Calculated properties

r2SCAN gives the barium strontium rhenium oxide BaSr2ReO6 (space group I4/m) (remark: doubtful: the cell and its end members may not have kept one structure) an energy of mixing from Ba3ReO6 and Sr3ReO6 in the I4/m structure of 94.99 meV/atom.